Computed values

Within collision-limit rate theory on r²SCAN-D4//ωB97X-D3(BJ), the gas-phase conversion of HfH3F to HfH4 via protonolysis by H2 with release of HF (remark: the same calculation in ωB97M-V missed its lab check on rates; no saddle was found, and the real rate may be far lower) is found to have a log10 of an upper bound on the rate constant in cm³ molecule⁻¹ s⁻¹ (100 °C, high-pressure limit) of -44.5, a log10 of an upper bound on the rate constant in cm³ molecule⁻¹ s⁻¹ (200 °C, high-pressure limit) of -36.9, a log10 of an upper bound on the rate constant in cm³ molecule⁻¹ s⁻¹ (300 °C, high-pressure limit) of -32.0 and a log10 of an upper bound on the rate constant in cm³ molecule⁻¹ s⁻¹ (400 °C, high-pressure limit) of -28.6.
the reaction AlH(N(CH3)2)2* → Al(N(CH3)2)2* + H* on Al/Ru-terminated RuAl(110) was studied in RPBE//rev-vdW-DF2 (remark: this method puts whole depositions too far uphill), where its reaction energy (each species adsorbed separately) equals 0.24 eV.
Within HSE06, Zn(i) in luzonite Ga0.75Al0.25As in No. 215 (an ordered alloy) (remark: a further charge may be stable; a lower state may be missing; this method missed its lab check) is found to have a highest stable charge of 2 e.
HfO2, polar orthorhombic Pca21 structure, O sublattice 3.12% vacant with no charge compensation ((001) film at +2% biaxial strain, Hf32O62 cell, uniform polarization reversal through the tetragonal structure) was studied in PBEsol (remark: not checked against measurements; the tetragonal structure is no minimum here, so the path may pass by others), where its energy of the reversed state relative to the start, with the dopants left in place equals 0.0 meV per formula unit and its spontaneous polarization (half the charge switched along c) equals 49.4 μC/cm².
ZrCp(NMe2)3 adsorbed on bare β-Ga2O3(010) (coverage 0.73 per nm², intact) was studied in r²SCAN+rVV10 (remark: the surface is metastable, as it has a lower form; a bond of the surface opens), where its net Bader charge on the adsorbate equals 0.38 e and its vacuum level shift on adsorption equals -0.72 eV.
Within HSE06, a Si dangling bond (backed by three Si) near the interface of HfO2 on Si(001) (0.6 Å into the Si from interface 1, the upper (001) face of Si against HfO2, total charge 0, reaction: Si-H + H′2 → Si-H′ + HH′) (remark: one path at one site in one model; an end point may not be fully relaxed; more than one step, with one saddle converged; this method missed its lab check) is found to have an energy of the transition state relative to the neutral passivated site alone and H2 in the gas of 2.63 eV.
Within HSE06//r²SCAN+rVV10, the removal of one surface atom as HfF4(g) on fluorinated m-HfO2(001) [7.6 bridging F nm⁻², 3.8 O nm⁻² → 2 F each] (1.05 nm² cell) (remark: not checked against measurements; an upper bound; the starting surface has a lower form) is found to have a removal energy (at the easiest site found, with any ligands taken from the surface) of 3.50 eV.
The recoil ejection of Br from the surface of clean Si(100)-p(2×2) buckled-dimer surface after addition of 1.7 Br atoms per nm² (kick along the outward normal to the Br atom, which has 1 Br-Si bond to the surface and is outermost, 1.18 nm² cell at 0 K) was studied in HSE06 on r²SCAN geometries (remark: the same calculation in r2SCAN missed its lab check on differences between elements' cohesive energies), where its frozen-atom removal energy (to take neutral Br far away with every atom frozen) equals 3.59 eV.
Within r²SCAN, InAlP2, P-4m2 phase, with 6.25% of P replaced by Te (1.4 × 10^21 cm^-3) (ordered alloy, periodic array of neutral dopants, at the undoped r2SCAN lattice, no spin-orbit coupling) (remark: not checked against measurements) is found to have an energy of the conduction valley at 0.21 of the way from Γ to Z relative to the band edge (undoped host) of 0.133 eV, a change on doping in the energy of the conduction valley at 0.21 of the way from Γ to Z relative to the band edge of 0.051 eV, an energy of the conduction valley at R relative to the band edge (undoped host) of 0.264 eV and a change on doping in the energy of the conduction valley at R relative to the band edge of 0.055 eV.
The reaction SnH3* + H* → SnH2* + H2(g) (elimination from an adsorbed fragment; the group's H leaves with the other site's H) at neighbouring atoms of two dimers in one row (Ge-SnH3 and Ge-H) on otherwise H-passivated Ge(001)-2×1 surface (2.56 nm² cell) was studied in transition-state theory on RPBE//r²SCAN+rVV10 (remark: not checked against measurements), where its log10 of the rate constant of crossing the barrier in s⁻¹ (300 °C) equals 0.7, its log10 of the rate constant of crossing the barrier in s⁻¹ (400 °C) equals 2.8 and its log10 of the rate constant of crossing the barrier in s⁻¹ (500 °C) equals 4.4.
Within rev-vdW-DF2//r²SCAN+rVV10, pyridine adsorbed on fluorinated bixbyite In2O3(111), with 10.1 F per nm² (coverage 0.56 per nm², intact) (remark: not checked against measurements; one of several forms of this termination) is found to have an adsorption energy (negative if bound) of -1.53 eV.
Ta on C's site in 4H-SiC in P63mc (4H polytype, quasi-cubic (k) C site, charge +3, Ta relaxed off the site, like an interstitial beside a vacancy) was studied in HSE06 (remark: from a small supercell, whose images affect the defect strongly), where its distance from Ta to Si (the 3rd nearest Si among the neighbors of Ta and of its starting site) equals 2.35 Å, its stretching force constant between Ta and Si (the 3rd nearest Si among the neighbors of Ta and of its starting site) equals 18.1 eV/Å², its distance from Ta to Si (the 4th nearest Si among the neighbors of Ta and of its starting site) equals 3.10 Å and its stretching force constant between Ta and Si (the 4th nearest Si among the neighbors of Ta and of its starting site) equals 0.6 eV/Å².